{"compound": "GaN", "system": "Mn-Si pair (MnGa–SiGa), charge +1, spin 2, about Cs symmetry, nucleus: Ga with 4 N at 1.93 to 1.95 Å, 3.23 Å from the atom with the most spin, mean of 2 alike", "method": "r2SCAN on HSE06 geometries", "CQ(⁶⁹Ga) [MHz]": -2.41, "net unpaired spin inside the atomic Voronoi polyhedron [electrons]": 0.014}